LDA on r2SCAN geometries predicts that the intrinsic stacking fault on (111) in ZnSe (space group F-43m) (3% compressive strain normal to the plane, including the work done against the constant normal stress) has an electron potential-energy step across the fault, towards the cation face of 0.004 eV.
vdW-DF2 gives clean TiN(100) with adsorbed NH2 (0.86 intact molecules per nm²) (remark: the same calculation in r2SCAN+rVV10 missed its lab check) an adsorption energy (negative if bound) of -2.85 eV.
ωB97X-D3(BJ) gives the initial complex formed between BBr3 and HCOOH in the gas phase before protolytic cleavage to BBr2OCHO and HBr (S = 0) a r(H–Br) for the bond made in the reaction of 2.19 Å and a bond order (Mayer) of the H–Br bond formed on going from reactants to products of 0.16.
transition-state theory on r2SCAN+rVV10 gives the reaction O-H* + MoF6 → O-MoF5* + HF on β-Si3N4(0001) with 6.0 OH and 6.0 NH per nm² (1.50 nm² cell, gas at 10 Pa) (remark: this method missed its lab check on sticking probabilities; includes a surface proton's move; the slab has a lower form) a log₁₀ of the net reaction rate per surface site (s⁻¹) at 150 °C, side reactions ignored of -3.8, a log₁₀ of the net reaction rate per surface site (s⁻¹) at 250 °C, side reactions ignored of -3.1, a log₁₀ of the net reaction rate per surface site (s⁻¹) at 350 °C, side reactions ignored of -2.5 and a log₁₀ of the net reaction rate per surface site (s⁻¹) at 450 °C, side reactions ignored of -2.1.
ωB97X-D3(BJ) predicts that the gas-phase oxygen atom transfer reaction VOCl3 + CO → VCl3 + CO2 has a newly formed C–O bond distance in product 2 of 1.16 Å, a second-product Mayer bond order for the newly created C–O bond of 2.11 and a C Hirshfeld charge (product 2) of 0.35 e.
DD-PBE0 on HSE06 geometries gives V_Si-V_Ge in zinc-blende Si0.5Ge0.5 (space group F-43m) (an ordered alloy, charge -2, spin 1, about Cs symmetry, nucleus: Ge with 3 Si at 2.41 to 2.42 Å, with the most spin, mean of 2 alike) (remark: the isotropic part lacks core polarization) a ⁷³Ge isotropic HF parameter a of -84.8 MHz and a ⁷³Ge axial hyperfine parameter b (defined by A∥ = a + 2b) of -5.73 MHz.
r2SCAN+rVV10 predicts that the etch step *RhBr2 + *Br → RhBr3(g) (the Rh is an adatom, and takes Br from the terrace) on Rh(111) with 4.0 Br per nm² on its terrace (0.99 nm² cell) (remark: not checked against measurements; r2SCAN+rVV10's magnetism here may be an artefact; the product is barely a minimum) has a reaction energy to the adsorbed products, before desorption of 0.82 eV.
r2SCAN+rVV10 on rev-vdW-DF2 geometries predicts that single Ni atom on free-standing ML 1H-NbS2 with one empty S column (remark: not checked against measurements; noisy, as this method makes the sheet falsely magnetic) has a ΔE‡ for passage through the sheet, relative to the landing site of 0.98 eV.
HSE06 gives Na adatom on free-standing monolayer InSe (remark: a shallow level, mostly set by the cell's size; depends on the cell's size; such values missed their lab check) a (+1/0) level relative to the valence band maximum of 1.89 eV, a (+1/0) level's depth below the conduction band minimum of 0.37 eV and a charge-state transition energy E(+1/0) on the absolute vacuum scale of -4.54 eV.
r2SCAN predicts that an O atom (bonded to 3 In; 3.88 Å from the defect) at interstitial H (charge -1; as a hydroxyl; nearest metals Ga at 2.5 Å, Zn at 2.7 Å, In at 2.7 Å, Zn at 3.1 Å and In at 3.2 Å) in amorphous In-Ga-Zn oxide (In:Ga:Zn = 4:1:1) (remark: such values missed their lab check; a learned potential made the glass; it may ionize in a larger cell; metals trap two of the electrons, and in HSE06 such forms are almost never as stable as charge +1) has an electric quadrupole coupling constant C_Q of the O-17 nucleus of 5.09 MHz and an electric field gradient asymmetry parameter of 0.36.
PBEsol ΔSCF on r2SCAN+rVV10 geometries gives a surface O atom (bonded to Si, and to B of the adsorbate; 0.3 Å below the adsorbate-free surface's top heavy atom) beside the adsorbed product of the step O-BCl2* + NH3 → O-BCl(NH2)* + HCl (earlier: BCl3 binds at O-H and loses Cl as HCl) on α-cristobalite SiO2 (101) with silanol number αOH = 4.9 nm⁻² (single silanols) (0.61 nm⁻² coverage) (remark: its lab check passed, but had no case like this; the product may have lower forms) an EB(O 1s) (adsorbate-free surface E_vac = 0, calibrated to one experimental line) of 538.36 eV and an O 1s CLS relative to the substrate component of 0.42 eV.
PBEsol gives polar orthorhombic (Pca21) HfO2 with Sn on 18.8% of the cation sites (stress-free, one quasi-random Hf26Sn6O64 cell, uniform polarization reversal with the polar and spacer layers swapping roles) (remark: not checked against measurements) a switching barrier Eb of 30.2 meV per formula unit, an energy of the switched state referenced to the as-built state, dopants staying on the same sites of -1.9 meV per formula unit and a Ps = ΔP/2 along the c axis of 47.1 μC/cm2.